First-principles data

A sheet of 4H-SnS2 in P63mc (1 layer) was studied in PBE+D3, where its computed Eg^dir equals 1.848 eV. Measurements on bulk SnS2 (CdI2 type, P-3m1) find a smallest direct gap of 2.88 eV (single crystal, forbidden direct transitions, optical absorption).
Ga2AlP2Sb(11-20) surface in No. 156 (film thickness 6.1 Å) was studied in PBE, where its ⟨dNN⟩ equals 2.422 Å, its film thickness measured between the outermost atomic centers equals 5.041 Å and its minimum nearest-neighbour distance equals 2.345 Å.
Within rev-vdW-DF2, PtPdSi2 in P21/m is found to have a density of states within about 0.2 eV of the Fermi energy of 0.248 states/eV per atom.
monoclinic ZrO2(001) surface (film thickness 5.3 Å) was studied in HSE06@PBE, where its computed band gap equals 5.82 eV. In experiments on bulk ZrO2 (monoclinic, P21/c), the band gap is 5.83 eV (direct).
Si4SSe7 in No. 5 was studied in r2SCAN+D3(BJ), where its computed band gap equals 2.87 eV.
Within LDA, Cs2PtH3F3(110) surface in No. 42 (film thickness 12.4 Å) is found to have an ionisation energy of 5.59 eV.
Within EAM (force field), NiFe(11-20) surface in No. 187 (film thickness 8.6 Å) is found to have a surface energy σ of 1.83 J/m².
Within PBE+D3(BJ), Zn substituting for Cd in CdPbSSe in R3m (1 in 7) (remark: doubtful: it includes the strain energy of another functional's geometry) is found to have a substitution energy E_sub of 0.28 eV.
Ni6Cu2AgIn3 in No. 187 was studied in PET-OMat-S (machine-learned potential), where its ΔEf equals 0.09 eV atom⁻¹.
Ge2BiSb3Te8 in Pm was studied in HSE06@PBE (remark: doubtful: the step to a band edge, which was taken from another method's bands, may not hold here), where its computed Eg^dir equals 0.476 eV.
The (100) surface of YSc2InN4 in I-4m2 (6.9 Å film) was studied in PET-OMAD-S (machine-learned potential), where its surface energy σ equals 1.05 J/m².
Tl2TiF6(11-20) surface in No. 164 (film thickness 11.8 Å) was studied in r2SCAN, where its computed band gap equals 3.94 eV.
Within PET-OMAD-S (machine-learned potential), KAu4Sn2 in No. 140 is found to have a ΔEf of -0.23 eV atom⁻¹.
Within PBE, SnSiO4(010) surface in No. 65 (film thickness 13.0 Å) is found to have a surface energy σ of 1.05 J/m².
Within PBE, Ga4Al2P3SbAs2 in No. 8 is found to have a mass per unit volume of 4.173 g/cm³, a ⟨dNN⟩ of 2.427 Å, an a of 14.96 Å, a b of 4.020 Å, a lattice constant c of 9.595 Å and a lattice angle β of the conventional cell of 105.9 °.
Within PBEsol, AlGa3PAs2Sb in No. 8 is found to have a CBM effective mass of 0.08 m_e.
Ir2PtNiSi4 in Pm was studied in PBEsol, where its density of states within about 0.4 eV of the Fermi energy equals 0.250 states/eV per atom.
Mg2ZnSi3N6 in No. 8 was studied in rev-vdW-DF2, where its CBM effective mass equals 0.27 m_e.
Within PBEsol, Sc3AlN4 in No. 166 is found to have a computed energy of the lowest unoccupied state relative to the highest occupied state of 0.141 eV.
Within rev-vdW-DF2, Sb substituting for Te in WZrS2Te2 in P-6m2 (1 in 8) (remark: doubtful: it includes the strain energy of another functional's geometry) is found to have a substitution energy E_sub of 1.15 eV.
Within HSE06@PBE, Cd2ZnSTe2(11-20) surface in No. 156 (film thickness 8.6 Å) is found to have an ionisation energy of 5.88 eV.
Within HSE06@PBE, Ga2AlPAs2(100) surface in No. 119 (film thickness 5.9 Å) is found to have an ionisation energy of 5.61 eV.
Sc3InN4(010) surface in No. 12 (film thickness 6.5 Å) was studied in PET-OMat-S+D3(BJ) (machine-learned potential), where its surface energy σ equals 2.67 J/m².
Within vdW-DF, a neutral vacancy on the selenium sublattice (site 1 of 4) in TaSSe in No. 156 (36-atom supercell) (remark: doubtful) is found to have a density of states within about 0.4 eV of the Fermi energy of 0.615 states/eV per atom.